{"compound": "SnSi4C5", "space_group": "R3m", "system": "-0.8% uniaxial strain along [1-100]", "method": "PET-OMat-S (machine-learned potential)", "V/N [Å³ per atom]": 11.5}